First-principles data

When tetragonal Mo1 Ni1 Pt6 (space group P4/mmm) is calculated with r²SCAN, the electrons per atom (filled shells, Mo 4d) is 5.1, the band centre from the Fermi level (filled shells, Mo 4d) is -3.61 eV, the electrons per atom (filled shells, Ni 3d) is 8.7, the band centre from the Fermi level (filled shells, Ni 3d) is -2.03 eV, the electrons per atom (filled shells, Pt 5d) is 8.9 and the band centre from the Fermi level (filled shells, Pt 5d) is -3.86 eV.